| Compound | Symmetry | Method | Average volume per atom [Å³/atom] |
|---|---|---|---|
| LaPt3B | Pm-3m | BLYP | 18.4 |